PBE run on RbTlBi2O4 [C2, no. 5] finished: E_form = -1.16 eV per atom
PBE run on Hf4ZrTa5Si6 [P3] (remark: doubtful: it includes the strain energy of another functional's geometry) finished: E_form = -0.61 eV per atom